At the r2SCAN meta-GGA level, Mg2AsN3 (Cmc21) shows a net spin moment of 0.00 μB/atom.
According to r2SCAN meta-GGA, cubic Sc4Rh7Ge6 (Im-3m, No. 229) has a net spin moment of 0.00 μB/atom.
At the r2SCAN+rVV10 level, rhombohedral Mg6O5(OH)2 (R-3m, No. 166) shows a net spin moment of 0.00 μB/atom.
According to r2SCAN+U, cubic Ba2BeUO6 (Fm-3m, No. 225) has a net spin moment of 0.00 μB/atom.